Computed values

Within PBEsol on HSE06 geometries, cadmium replacing aluminum in wurtzite AlN (charge +1, spin 1, about C1 symmetry, nucleus: N with 3 Al at 1.85 to 1.90 Å and 1 Cd at 2.11 Å, 3.47 Å from the atom with the most spin) is found to have an isotropic ¹⁴N hfcc of 2.29 MHz, an axial part b of the ¹⁴N hyperfine interaction (A∥ = a_iso + 2b) of 5.02 MHz, a CQ(¹⁴N) of 2.41 MHz and a net unpaired spin inside the atomic Voronoi polyhedron of 0.242 electrons.